Calculated properties

DFT-r2SCAN run on SrMgAu2Zn (space group I-4m2) finished: permittivity at 633 nm (ε1) = -13, permittivity at 633 nm (ε2) = 8.7
DFT-r2SCAN run on tetragonal GaAuMg2La (space group I4mm, no. 107) finished: permittivity at 633 nm (ε1) = -9.3, permittivity at 633 nm (ε2) = 19
DFT-r2SCAN run on SrLaCu3 (space group Cmcm) finished: permittivity at 633 nm (ε1) = -9.3, permittivity at 633 nm (ε2) = 8.7
DFT-r2SCAN run on tetragonal GaIn3Sc4 (space group P4/mmm, no. 123) finished: permittivity at 633 nm (ε1) = 4.8, permittivity at 633 nm (ε2) = 17
DFT-r2SCAN run on tetragonal ZnMnLa2C (space group P4/mmm, no. 123) finished: permittivity at 633 nm (ε1) = -3.9, permittivity at 633 nm (ε2) = 16
DFT-r2SCAN run on rhombohedral WTa3Ca3N8 (space group R-3m, no. 166) finished: permittivity at 633 nm (ε1) = 5.6, permittivity at 633 nm (ε2) = 1.6
DFT-r2SCAN run on orthorhombic InLa (space group Cmcm, no. 63) finished: permittivity at 633 nm (ε1) = -2.9, permittivity at 633 nm (ε2) = 24
DFT-r2SCAN run on hexagonal PdIrMg4Si2 (space group P-6m2, no. 187) finished: permittivity at 633 nm (ε1) = 5.3, permittivity at 633 nm (ε2) = 16
DFT-r2SCAN run on LaMg12 (space group I4/mmm) finished: permittivity at 633 nm (ε1) = -24, permittivity at 633 nm (ε2) = 18
DFT-r2SCAN run on Y2Rh5Sb2 (space group P4/mmm) finished: permittivity at 633 nm (ε1) = -3.2, permittivity at 633 nm (ε2) = 22
DFT-r2SCAN run on tetragonal Ga6CuCa (space group P4/mmm, no. 123) finished: permittivity at 633 nm (ε1) = -2.1, permittivity at 633 nm (ε2) = 28
DFT-r2SCAN run on tetragonal ZnNiMg4 (space group I4/mcm, no. 140) finished: permittivity at 633 nm (ε1) = -14, permittivity at 633 nm (ε2) = 18
r2SCAN+rVV10 run on hexagonal PtLaSb (space group P6_3mc, no. 186) finished: permittivity at 633 nm (ε1) = 4.6, permittivity at 633 nm (ε2) = 18
r2SCAN+rVV10 run on monoclinic TaS3 (space group C2/m, no. 12) finished: permittivity at 633 nm (ε1) = 10, permittivity at 633 nm (ε2) = 2.4
DFT-r2SCAN run on tetragonal AlZn2MgCa (space group I-4m2, no. 119) finished: permittivity at 633 nm (ε1) = -7.3, permittivity at 633 nm (ε2) = 22
DFT-r2SCAN run on rhombohedral Ni6La2B (space group R-3m, no. 166) finished: permittivity at 633 nm (ε1) = 9.3, permittivity at 633 nm (ε2) = 25